First-principles data

Calculations on AgCuAsO4 (I-4) with optB86b-vdW yield a highest spin moment of any atom of 0.538 μB.

With BEEF-vdW, we obtain for Nb₂Ta₂Hf (R3̄m) a calculated bandgap energy of 0.00 eV.

With TASK, we obtain for the (11-20) surface of Ca3SeC3 (P-6m2) (8.1 Å film) an electron affinity χ of 0.97 eV.

With PBEsol+SOC, we obtain for GdSeO₃Cl (Pnma) a magnetic moment of 1.16 μB per atom.